First-principles data

| Crystal | Space group | Case | Method | Remark | Result |
|---|---|---|---|---|---|
| tetragonal Eu2Zn7Al | P-4m2, #115 | uniaxial [110] strain of +2% | GGA-PBEsol | - | unit cell dimension a 4.217 Å; length of lattice vector c 10.50 Å; calculated density 7.015 g/cc; mean nearest-neighbor separation 2.630 Å; minimum first-shell coordination distance d_min of Al 2.549 Å; maximum first-shell Al–neighbour separation r_max 2.549 Å |
| tetragonal Sr2Pt3Sb4 | P-4m2, #115 | - | r²SCAN | - | N(E) within ~0.2 eV of E_F 0.398 states/eV per atom |
| Ni5PbGe | P4/mmm | on the lattice of Pt5PbGe | HSEsol | - | incompressibility 30 GPa |
| Y3Ni4Si4 | Immm | - | HSE | - | theoretical band-gap energy 0.00 eV |
| cubic Zr3P4 | I-43d, #220 | - | SevenNet-l3i5 (machine-learned potential) | - | incompressibility 150 GPa |
| monoclinic PbAg2IrF8 | P2/m, #10 | - | HSE | - | magnetization M 0.08 μB per atom |
| Sr2GeO4 | Fddd | +1.6% uniaxial strain along [100] | rigid-ion Morse (force field) | - | atomic volume 16.8 Å³/atom |
| GaB5P6 | P3m1 | +3% biaxial strain in the (10-10) plane | MS-B86bl | - | N(E) within ~0.4 eV of E_F 0.065 states/eV per atom |
| tetragonal Mg3PtAu2 | P4/mmm, #123 | - | GGA-PBEsol | - | incompressibility 105 GPa |
| TaFeN4 | P21212 | - | PET-OMat-S (machine-learned potential) | without LO-TO splitting | maximum zone-center phonon frequency (no LO-TO splitting) 976 cm-1 |
| rhombohedral NaLi2Rh3S6 | R-3, #148 | uniaxial [0001] strain of -0.8% | GLLB-SC | - | electron band mass 0.61 m0 |
| tetragonal ScAgZn6 | P4/mmm, #123 | - | LDA | - | N(E) within ~0.2 eV of E_F 0.290 states/eV per atom |